conversion of Al(CH3CH(CH2)CH3)3* and RuCl2(CO)3* into Al(CH3CH(CH2)CH3)3Cl* and RuCl(CO)3* on aluminum/ruthenium-terminated RuAl(110)
functional: harmonic transition-state theory on optB88-vdW//rev-vdW-DF2
remark: the same calculation in rev-vdW-DF2 missed its lab check on barriers; close to its periodic image, so may depend on the cell's size; a much lower path may exist; only an estimate, as no saddle converged
log10(k_f/s⁻¹) at 200 °C, per site at unit coverages: -18.3
log10(k_f/s⁻¹) at 300 °C, per site at unit coverages: -12.7
log10(k_f/s⁻¹) at 400 °C, per site at unit coverages: -8.8
base-10 logarithm of the per-site reverse rate constant in s⁻¹ at 300 °C and unit coverages: -12.0

amorphous SiBCN with 8% H (modelled as Si28B24N54C8H10), reaction B-C + HBr → B-Br + H-C of one molecule with one B-C bond, at one 1.72 Å bond picked for a low transition state, with the attacked B bonded to 1 N and 2 C, and the leaving C to 4 B at angles of 87°, 109° and 119° to the bond
functional: PBE0-D3(BJ) on r²SCAN+rVV10 geometries
remark: the glass is a bond-switching model; this glass's gap and easiest reactions may be those of defects
computed zone-center band gap of the bare supercell before adding the molecule: 3.82 eV

dimethylamine on a pristine ZrN(100) surface, undissociated, 0.73 molecules/nm²
functional: r²SCAN+rVV10
remark: this method missed its lab check
energy of adsorption, negative when adsorption is favorable: -1.23 eV

bare Mo(110) surface, band of the rock of CH3 bonded to N (the 2nd highest in wavenumber of 4 such; one mode per cell) at the reacting site after the step SiMe3(NMe2) → SiMe3* + NMe2*, cell covering 1.1 square nanometres
functional: GGA-PBEsol
remark: such values missed their lab check in r2SCAN+rVV10; the product may have lower forms
harmonic normal-mode frequency: 1073 cm-1

hydroxylated anatase TiO2(001) at a terminal OH coverage of 4.7 nm⁻², Cl atom (bonded to Al; accepting an H bond from O) of intact adsorbed AlMe2Cl, surface concentration Γ = 0.78 nm⁻²
functional: r²SCAN on r²SCAN+rVV10 geometries
remark: the real surface's full reconstruction is left out; at best metastable, as a reacted form is lower
Cl Bader charge (ground state): -0.81 e
Bader charge of Cl with the core hole (hole charge included): 0.00 e
Bader electrons gained by the adsorbate upon core-hole creation (overestimates the charge transfer): 0.10

gas-phase silyl group transfer between PtCl2(CO)2 and SiHCl3 producing Pt(SiCl3)Cl(CO)2 and HCl
functional: transition-state theory with Eckart tunneling on PW6B95-D3(BJ)//ωB97X-D3(BJ)
remark: not checked against measurements; a lower saddle may exist
log10 of the high-pressure-limit rate constant (cm³ molecule⁻¹ s⁻¹) at 100 °C: -33.0
log10 of the high-pressure-limit rate constant (cm³ molecule⁻¹ s⁻¹) at 200 °C: -29.3
log10 of the high-pressure-limit rate constant (cm³ molecule⁻¹ s⁻¹) at 300 °C: -26.9
log10 of the high-pressure-limit rate constant (cm³ molecule⁻¹ s⁻¹) at 400 °C: -25.1

amorphous Si36O75H6 cell representing SiO2 with one OH per six silicon atoms, reaction Si-OH + HBr → Si-Br + H2O of one molecule with one Si-OH bond, cleavage of one 1.62 Å bond chosen for a low-lying transition state, between an attacked Si bonded to 4 O and a leaving O bonded to 1 H and 1 Si with a bond angle of 124°
functional: r²SCAN+rVV10
remark: barely checked against measurements; the glass is a bond-switching model; probably about 0.2 eV too low, to judge by coupled cluster on molecules
saddle-point energy (isolated molecule + pristine glass taken as zero): 0.66 eV
barrier height from the molecule's lowest-energy configuration adjacent to the bond: 0.75 eV

amorphous indium-gallium oxide (1:2 In:Ga), O atom (of a hydroxyl; neighbours Ga at 1.87 Å (which has 4 O), In at 2.17 Å (6 O); H at 1.016 Å; 1.02 Å from the defect) at interstitial H (charge +1; as a hydroxyl; nearest metals Ga at 2.3 Å, In at 2.5 Å, Ga at 2.7 Å, Ga at 2.8 Å and In at 3.1 Å)
functional: r²SCAN with a full core hole
remark: such values missed their lab check; a learned potential made the glass
O K-edge onset energy relative to that of the same atom in the defect-free cell: 1.71 eV
shift in the center of gravity of the O K-edge absorption relative to the same atom without the defect: 1.00 eV

(0001)-oriented β-Si3N4 with 6.0 NH2 and 6.0 NH surface species per nm², band of the twist of NH2 bonded to Hf and Si (mixed with the rock of NH2 bonded to Hf and Si; the lower in wavenumber of 2 such; one mode per cell) at the reacting site after the step N-H* + N-Hf(NH2)3* → (N)2Hf(NH2)2* + NH3 (earlier: HfCl4 binds at N-H and loses Cl as HCl, then NH3 replaces the grafted group's Cl with NH2, releasing HCl (three times)), cell covering 1.5 square nanometres
functional: r²SCAN+rVV10
remark: such values missed their lab check in r2SCAN+rVV10; the product may have lower forms
harmonic normal-mode frequency: 892 cm-1

pristine Ir(111), ordered monolayer of the carboxylic acid C13H26O2 (R-COOH → RCOO* + ½ H2, R = dodecyl), molecules packed at 5.24 per nm², 1 to a cell
functional: BEEF-vdW on rev-vdW-DF2 geometries
remark: not checked against measurements
work function of the unfunctionalized surface: 5.72 eV

monoclinic Hf0.5Zr0.5O2 (P21/c), -3% biaxial strain relative to the polar phase's (011) plane, lowest-energy orientation for this phase, one Hf16Zr16O64 SQS cell
functional: HSE06 on r²SCAN+rVV10 geometries
remark: not checked against measurements
offset of the highest occupied level from that of the polar Pca2_1 film, aligned at the anions: -0.12 eV
ΔE_C relative to the polar Pca21 film (aligned at the anions): -0.14 eV

reaction Ni(iPr-amd)2(g) + 1/2 [AlCl3]2(g) + 1/2 H2(g) → NiAl(s) + 2 CH3CH(CH3)NC(CH3)NC(CH3)CH3(g) + 3 HCl(g), iPr-amd: N,N'-diisopropylacetamidinate
functional: r²SCAN+rVV10//rev-vdW-DF2
remark: this method missed its lab check, putting depositions too far uphill
ZPE-uncorrected reaction energy (electronic energies only): 3.56 eV
reaction free energy at 200 °C with each gas at 1 bar: 0.81 eV
reaction free energy at 300 °C with each gas at 1 bar: 0.30 eV
reaction free energy at 400 °C with each gas at 1 bar: -0.19 eV

substitutional Mn on Al sites at the RuAl(110)/TaN(0001) interface (WC-type TaN, Ta-terminated), solute in place of Al, 3.2 Å away from the interface plane, areal density one solute per 1.51 nm², 6:10 cell matching, rotation angle 24.7°, TaN in-plane strains of 1.6% and -0.5%
functional: r²SCAN
remark: not checked against measurements; an idealized interface, with no sites tried inside the TaN
E_seg vs. substitutional solute in bulk RuAl (E_seg < 0: segregation favored): -0.08 eV

diffusion of subsurface N toward the stepped Ru(10-15) surface, N_sub → N_ads between lowest-energy sites, starting depth ≤ 2.15 Å, weakest-bound of 5 adatoms per cell (4.9 nm⁻²), the rest coadsorbed
functional: RPBE + harmonic transition-state theory on rescaled rev-vdW-DF2 geometries and vibrations
remark: not checked against measurements; a lower route may have been missed
rate constant at 200 °C expressed as log₁₀(k/s⁻¹): 9.0
rate constant at 300 °C expressed as log₁₀(k/s⁻¹): 9.7
rate constant at 400 °C expressed as log₁₀(k/s⁻¹): 10.2

platinum (Pt) in Fm-3m, substitutional Hf on the Pt site at the 1/2⟨110⟩ edge dislocation, b = 1/2⟨110⟩, ξ ∥ ⟨112⟩, (111) glide plane, defect repeated periodically every 9.6 Å along the line
functional: GGA-PBEsol
remark: the same calculation in r2SCAN missed its lab check in other metals
defect–dislocation binding energy, positive for attraction: 0.37 eV

reaction Hf(CH3O)(MeCp)2(NH)* → Hf(CH3O)(MeCp)2* + NH* on Hf/N-terminated HfN(100)
functional: optB88-vdW//rev-vdW-DF2
remark: the same calculation in rev-vdW-DF2 missed its lab check
transition-state energy relative to the adsorbed reactant: 1.31 eV